Simulation summary

Sc3InS6 (R3, #146) / r2SCAN (remark: signs depend on the cell's orientation) / piezoelectric matrix element e11 (stress-charge form) 0.06 C/m² / piezoelectric matrix element e14 (stress-charge form) -0.06 C/m² / piezoelectric matrix element e15 (stress-charge form) 0.12 C/m² / piezoelectric matrix element e22 (stress-charge form) 0.07 C/m² / piezoelectric matrix element e31 (stress-charge form) 0.19 C/m² / piezoelectric matrix element e33 (stress-charge form) -0.09 C/m²
Ca2AlVO5 (Cm, #8) / r²SCAN+U and HSE06 (remark: signs depend on the cell's orientation) / piezoelectric matrix element e31 (stress-charge form) 0.02 C/m² / piezoelectric matrix element e32 (stress-charge form) 0.53 C/m² / piezoelectric matrix element e33 (stress-charge form) 0.04 C/m² / piezoelectric matrix element e35 (stress-charge form) 0.30 C/m²
Ag3(SO4)F (P-43m) / r2SCAN (remark: signs depend on the cell's orientation) / piezoelectric matrix element e14 (stress-charge form) 0.51 C/m²
huntite-type YCr3(BO3)4 / r²SCAN+U and HSE06 (remark: signs depend on the cell's orientation) / piezoelectric matrix element e11 (stress-charge form) 0.64 C/m² / piezoelectric matrix element e14 (stress-charge form) -0.34 C/m²
Al5O3N3 (Pmm2, #25) / r2SCAN (remark: signs depend on the cell's orientation) / piezoelectric matrix element e15 (stress-charge form) 0.29 C/m² / piezoelectric matrix element e24 (stress-charge form) -0.59 C/m² / piezoelectric matrix element e31 (stress-charge form) 0.50 C/m² / piezoelectric matrix element e32 (stress-charge form) -0.56 C/m² / piezoelectric matrix element e33 (stress-charge form) -0.09 C/m²
MgCdTe2 (I-42d) / r²SCAN+rVV10 and r²SCAN (remark: signs depend on the cell's orientation) / piezoelectric matrix element e14 (stress-charge form) 0.12 C/m² / piezoelectric matrix element e36 (stress-charge form) 0.11 C/m²
Li3VO4·8H2O (P1) / r²SCAN+rVV10 and r²SCAN (remark: signs depend on the cell's orientation) / piezoelectric matrix element e11 (stress-charge form) 0.13 C/m² / piezoelectric matrix element e12 (stress-charge form) 0.09 C/m² / piezoelectric matrix element e13 (stress-charge form) 0.12 C/m² / piezoelectric matrix element e14 (stress-charge form) -0.02 C/m² / piezoelectric matrix element e15 (stress-charge form) -0.10 C/m² / piezoelectric matrix element e16 (stress-charge form) -0.03 C/m²
AgZnAsS3 (Cc, #9) / r2SCAN (remark: signs depend on the cell's orientation) / piezoelectric matrix element e31 (stress-charge form) 0.16 C/m² / piezoelectric matrix element e32 (stress-charge form) 0.31 C/m² / piezoelectric matrix element e33 (stress-charge form) 0.40 C/m² / piezoelectric matrix element e35 (stress-charge form) 0.02 C/m²
MnCrV4O12 (P1) / PBEsol+U (remark: signs depend on the cell's orientation) / piezoelectric matrix element e21 (stress-charge form) -0.41 C/m² / piezoelectric matrix element e22 (stress-charge form) -0.06 C/m² / piezoelectric matrix element e23 (stress-charge form) 0.05 C/m² / piezoelectric matrix element e24 (stress-charge form) 0.13 C/m² / piezoelectric matrix element e25 (stress-charge form) -0.01 C/m² / piezoelectric matrix element e26 (stress-charge form) 0.06 C/m²
Cd2ZnSe3 (Imm2, #44) / r²SCAN+rVV10 and r²SCAN (remark: signs depend on the cell's orientation) / piezoelectric matrix element e15 (stress-charge form) 0.18 C/m² / piezoelectric matrix element e24 (stress-charge form) -0.19 C/m² / piezoelectric matrix element e31 (stress-charge form) 0.16 C/m² / piezoelectric matrix element e32 (stress-charge form) -0.17 C/m² / piezoelectric matrix element e33 (stress-charge form) 0.02 C/m²
La2Mo3O12 (P-421m, #113) / r2SCAN (remark: signs depend on the cell's orientation) / piezoelectric matrix element e14 (stress-charge form) 0.12 C/m² / piezoelectric matrix element e36 (stress-charge form) 0.00 C/m²
SrCoRuO6 (P312, #149) / r²SCAN+U and HSE06 (remark: signs depend on the cell's orientation) / piezoelectric matrix element e14 (stress-charge form) -0.13 C/m² / piezoelectric matrix element e22 (stress-charge form) -0.32 C/m²
Sr2P6O17 (P21, #4) / r2SCAN (remark: signs depend on the cell's orientation) / piezoelectric matrix element e14 (stress-charge form) -0.08 C/m² / piezoelectric matrix element e16 (stress-charge form) 0.00 C/m² / piezoelectric matrix element e21 (stress-charge form) 0.29 C/m² / piezoelectric matrix element e22 (stress-charge form) 0.68 C/m² / piezoelectric matrix element e23 (stress-charge form) 0.09 C/m² / piezoelectric matrix element e25 (stress-charge form) -0.11 C/m²
SnGe3Se4 (Pm, #6) / r²SCAN+rVV10 and r²SCAN (remark: signs depend on the cell's orientation) / piezoelectric matrix element e11 (stress-charge form) 0.34 C/m² / piezoelectric matrix element e12 (stress-charge form) 0.14 C/m² / piezoelectric matrix element e13 (stress-charge form) 0.00 C/m² / piezoelectric matrix element e15 (stress-charge form) 0.06 C/m² / piezoelectric matrix element e24 (stress-charge form) 0.03 C/m² / piezoelectric matrix element e26 (stress-charge form) 0.25 C/m²
Sc4Ti3O12 (P1, #1) / r2SCAN (remark: signs depend on the cell's orientation) / piezoelectric matrix element e21 (stress-charge form) 0.89 C/m² / piezoelectric matrix element e22 (stress-charge form) 0.82 C/m² / piezoelectric matrix element e23 (stress-charge form) 0.06 C/m² / piezoelectric matrix element e24 (stress-charge form) -0.04 C/m² / piezoelectric matrix element e25 (stress-charge form) -0.40 C/m² / piezoelectric matrix element e26 (stress-charge form) -0.97 C/m²
ScSbO3 (R3m, #160) / r2SCAN (remark: signs depend on the cell's orientation) / piezoelectric matrix element e15 (stress-charge form) -1.09 C/m² / piezoelectric matrix element e22 (stress-charge form) 0.50 C/m² / piezoelectric matrix element e31 (stress-charge form) -0.89 C/m² / piezoelectric matrix element e33 (stress-charge form) -0.69 C/m²